Formula  Space group  Functional  Remark  Result
Pnma GeSe(100) on P63/mmc GaSe(0001)  -  r²SCAN+rVV10 with HSE06 band edges  -  barrier height for holes going from GeSe to GaSe 0.596 eV; barrier height for electrons going from GaSe to GeSe 0.134 eV
AlGaSb2 (001) covered by TiSi  -  r²SCAN with HSE06 band edges  this method failed a lab check: a barrier's change between two contacts on one III–V crystal; this method failed a lab check: a barrier's change between two nitrides or other such compounds on Si or Ge  ΦBn 0.456 eV; ΦBp 0.392 eV
HfSi (210) (Pnma) on Ca4P2O (001) (I4/mmm)  -  r²SCAN+rVV10  this method failed a lab check: work of separation  work of separation 1.16 J/m2
GaAs0.875Sb0.125/In0.5Ga0.5P on GaAs(001)  -  HSE06 + spin-orbit coupling  -  barrier height for electrons going from GaAs0.875Sb0.125 to In0.5Ga0.5P 0.211 eV; barrier height for holes going from GaAs0.875Sb0.125 to In0.5Ga0.5P 0.672 eV; computed band gap of GaAs0.875Sb0.125 1.06 eV; computed band gap of In0.5Ga0.5P 1.94 eV
Cu(001) on TiO2(100) (rutile structure)  -  r²SCAN+rVV10  -  equilibrium interfacial distance d0 1.80 Å
AgScO2 (11-20) (R-3m) on ZnO (10-10) (P63mc), fit 3  -  r²SCAN+rVV10  -  work of separation 1.97 J/m2; smallest cross-interface atomic separation 1.98 Å; interfacial dipole energy -1.26 eV
MgxZn1−xO (x = 0.125)–CdxZn1−xO (x = 0.1875) heterointerface (substrate: Cd0.1875Zn0.8125O(10−10))  -  HSE06 + spin-orbit coupling  -  barrier height for electrons going from Mg0.125Zn0.875O to Cd0.1875Zn0.8125O -0.521 eV; computed band gap of Mg0.125Zn0.875O 2.60 eV; computed band gap of Cd0.1875Zn0.8125O 1.95 eV
I4/mmm In(101) on P-6m2 TaN(11-20)  -  r²SCAN+rVV10  -  work of separation 2.30 J/m2; smallest cross-interface atomic separation 2.27 Å; ΔΦ (In relative to TaN) -0.715 eV
Ni2B (110) (I4/mcm) on TiC (100) (Fm-3m)  -  r²SCAN+rVV10  -  work of separation 3.47 J/m2; smallest cross-interface atomic separation 1.97 Å; ΔΦ (Ni2B relative to TiC) 0.0696 eV
SrSn (010) (Cmcm) on NiB (010) (Cmcm)  -  r²SCAN+rVV10  -  work of separation 1.29 J/m2; smallest cross-interface atomic separation 2.73 Å; ΔΦ (SrSn relative to NiB) -3.07 eV
P-3m1 TiS2(0001) on Fd-3m Ge(111)  -  r²SCAN+rVV10 with HSE06 band edges  -  barrier height for holes going from TiS2 to Ge -0.138 eV; barrier height for electrons going from Ge to TiS2 -0.194 eV
Fm-3m Au(100) on P-421m BaTe3(001), fit 3  -  r²SCAN+rVV10  this method failed a lab check: work of separation  work of separation 0.912 J/m2
film of AgScSe2 (0001) (P-3m1) on YOF (0001) (R-3m), fit 2  -  r²SCAN+rVV10 with HSE06 band edges  -  barrier height for holes going from AgScSe2 to YOF 3.52 eV; barrier height for electrons going from YOF to AgScSe2 -1.78 eV
Fm-3m LaP(100) on R-3m Sb2Te3(0001)  -  r²SCAN+rVV10 with HSE06 band edges  -  barrier height for holes going from LaP to Sb2Te3 0.122 eV; barrier height for electrons going from Sb2Te3 to LaP -0.0150 eV
Cu (100) (Fm-3m) on BaCu2S2 (100) (Pnma)  -  r²SCAN+rVV10  -  smallest cross-interface atomic separation 2.35 Å; interfacial dipole energy 0.0958 eV
MnSi on Si(111)  -  r2SCAN  -  interface energy 1.18 J/m2
P63/mmc MoSe2(0001) on R-3m Al4C3(0001)  -  r²SCAN+rVV10  -  work of separation 0.583 J/m2; smallest cross-interface atomic separation 2.83 Å; interfacial dipole energy 0.171 eV
Pt (111) (Fm-3m) on a MgSiN2 (100) (Pna21) substrate  -  r²SCAN+rVV10 with HSE06 band edges  this method failed a lab check: a barrier's change between two metals on one substrate  ΦBn 3.57 eV; ΦBp 2.02 eV
SnSe2/MgAl2S4 bilayer  -  r²SCAN+rVV10 with HSE06 band edges  -  barrier height for electrons going from MgAl2S4 to SnSe2 -2.13 eV
TaNi3 (001) (Pmmn) on Ge2Sb2Te5 (0001) (P-3m1)  -  r²SCAN+rVV10  this method failed a lab check: work of separation  work of separation 1.79 J/m2
Bi (01-12) (R-3m) on DyH2 (110) (Fm-3m), fit 3  -  r²SCAN+rVV10  -  work of separation 1.07 J/m2; smallest cross-interface atomic separation 2.89 Å; ΔΦ (Bi relative to DyH2) 2.28 eV
SrGa4 (112) (I4/mmm) on NbN (100) (Fm-3m)  -  r²SCAN+rVV10  -  work of separation 1.46 J/m2; smallest cross-interface atomic separation 2.24 Å; ΔΦ (SrGa4 relative to NbN) 0.732 eV
Zn4SeS3  R3m  r²SCAN, without spin-orbit coupling, averaged at 300 K, over all directions  -  ⟨mh*⟩ 0.90 m_e
GaP1−xSbx (x = 0.3125)–Zn0.25Cd0.125Mg0.625S0.875Te0.125 heterointerface (substrate: AlAs0.8125P0.1875(110))  -  HSE06 + spin-orbit coupling  this method failed a lab check: barrier for electrons  barrier height for electrons going from GaP0.6875Sb0.3125 to Zn0.25Cd0.125Mg0.625S0.875Te0.125 -0.0451 eV